| Formula | Functional | Bulk modulus [GPa] | observed |
|---|---|---|---|
| rocksalt germanium monosulfide | PET-OMat-S (machine-learned potential) | 64 | GeS (alpha-SnS type, Pnma): bulk modulus 40.7 GPa |